Fe2Ni (Cmme) was studied in DFT (PBEsol), where its formation energy per atom equals 0.02 eV atom⁻¹.

CdPbSSe (P-6m2) was studied in PET-OMAD-S (machine-learned potential) (remark: doubtful: it includes the strain energy of another functional's geometry), where its formation energy per atom equals -0.32 eV atom⁻¹.

NbSnS3Se (P3m1) was studied in DFT-LDA (remark: doubtful: it includes the strain energy of another functional's geometry), where its formation energy per atom equals -0.73 eV atom⁻¹.

Al2PtRh (P4/mmm) was studied in DFT-LDA (remark: doubtful: it includes the strain energy of another functional's geometry), where its formation energy per atom equals -0.98 eV atom⁻¹.

Ti2Hf2Si3Ge (Pm) was studied in LAK (remark: doubtful: it includes the strain energy of another functional's geometry), where its formation energy per atom equals -0.66 eV atom⁻¹.

Within SevenNet-l3i5 (machine-learned potential), AgCuMn2As2 (P-4m2) is found to have a formation energy per atom of 0.03 eV atom⁻¹.

Within r2SCAN meta-GGA, SnTiPb2O6 (R3m) (remark: doubtful: it includes the strain energy of another functional's geometry) is found to have a formation energy per atom of -2.12 eV atom⁻¹.

Within PBE+U, CoAg5Si2O8 (C2) is found to have a formation energy per atom of -1.50 eV atom⁻¹.

Within DFT (PBE), BiNiCuAg (F-43m) is found to have a formation energy per atom of 0.27 eV atom⁻¹.

Within PBEsol+D3(BJ), CuSnO2 (P4mm) (remark: doubtful: it includes the strain energy of another functional's geometry) is found to have a formation energy per atom of -0.80 eV atom⁻¹.

Sn5MgO6 (Cm) was studied in r2SCAN meta-GGA (remark: doubtful: it includes the strain energy of another functional's geometry), where its formation energy per atom equals -1.61 eV atom⁻¹.

Mn4TmC4 (P42/nmc) was studied in DFT (PBE), where its formation energy per atom equals 0.07 eV atom⁻¹.

ordered MoS1.5Se0.5 (P3m1) was studied in PET-OMAD-S (machine-learned potential) (remark: doubtful: it includes the strain energy of another functional's geometry), where its formation energy per atom equals -0.90 eV atom⁻¹.

B19 PtTi (Pmma) was studied in DFT (PBEsol), where its formation energy per atom equals -0.95 eV atom⁻¹.

In2PN (R3m) was studied in r2SCAN meta-GGA, where its formation energy per atom equals -0.05 eV atom⁻¹.

Within revTPSS, MoP (Fm-3m) (remark: doubtful: it includes the strain energy of another functional's geometry) is found to have a formation energy per atom of 0.01 eV atom⁻¹.